When MgZnO2 (Pmc21) with W on 6.25% of the Zn sites (1.3×10²¹ cm⁻³) (ordered alloy, periodic array of neutral dopants, at the undoped r2SCAN lattice, site symmetry 1, no spin-orbit coupling) is calculated with HSE06 on r²SCAN geometries (remark: not checked against measurements; another form is close in energy, and other methods may prefer it), the mean energy of the second-lowest majority-spin tungsten d level in the conduction band above the valence band maximum is 5.97 eV, the second-lowest majority-spin W d conduction-band level bottom above the VBM is 5.88 eV, the top of the second-lowest spin-majority W d sub-band lying in the conduction band relative to the valence band maximum is 6.09 eV, the electron occupancy of the next-to-lowest majority-spin W d level lying in the conduction band is 0.0 % and the percentage of the second-lowest majority-spin W d level in the conduction band residing on the W atom is 52 %.